HfZrO4 (hafnium zirconium oxide) (space group Pc, #7), Mg-Si pair (MgHf–SiHf), ordered alloy structure / HSE06 (remark: some electrons of Mg_Hf–Si_Hf(-4) may be the host's own; Mg_Hf–Si_Hf(-4) may not be converged) / transition level above valence band (-2/-4) 5.27 eV / transition level below conduction band (-2/-4) 0.31 eV
ZnAlON (space group Pmc21), Al vacancy / r²SCAN with HSE06 band edges (remark: further charges may be stable) / transition level above valence band (+3/-1) 1.04 eV / transition level below conduction band (+3/-1) 2.40 eV / transition level above valence band (-1/-2) 1.98 eV / transition level below conduction band (-1/-2) 1.46 eV / transition level above valence band (-2/-3) 3.09 eV / transition level below conduction band (-2/-3) 0.35 eV
wurtzite AlN (space group P63mc, #186), Hf-O pair (HfAl–ON) / HSE06 / transition level above valence band (-1/-2) 5.26 eV / transition level below conduction band (-1/-2) 0.34 eV
Au1 I4 Na1 O12 (space group P1, #1), Na on the Au site (NaAu) / HSE06 (remark: further charges may be stable) / transition level above valence band (0/-2) 1.98 eV / transition level below conduction band (0/-2) 1.62 eV